{"formula": "Ge4SSe6Te", "sg": "P3m1", "case": "on the lattice of Pt4SSe6Te", "xc": "BEEF-vdW", "computed band gap [eV]": 0.00}